Calculated properties

At the PBEsol level, cubic TiOs2Sn (Fm-3m) shows a lowest zone-center optical phonon frequency (negative if imaginary) of 174.6 cm⁻¹.
According to GW (G₀W₀@HSE06), monoclinic Al3Ga2NPAs3 (Cm) has a computed energy band gap of 1.58 eV.
At the HSE06 level, Mn3BiI3 (Pm) (remark: not the ground state; doubtful: it relaxed to a cell whose proportions differ from the given one's by over 8%) shows a computed energy band gap of 0.72 eV.
According to LDA, rhombohedral sulfur (at 2 GPa) has a computed direct band gap of 1.646 eV.